Calculated properties

[r2SCAN+rVV10] Hf0.5Zr0.5O2 (tetragonal, P42/nmc) with 6.25% of the anions replaced by Se, 0 GPa, Hf16Zr16O60Se4 quasirandom supercell, single configuration (remark: the tetragonal cell is distorted, and is tetragonal only on average): mean Bader charge on Hf atoms = 2.68 e, mean Bader charge on Zr atoms = 2.64 e, mean Bader charge on O atoms = -1.35 e, mean Bader charge on Se atoms = -1.03 e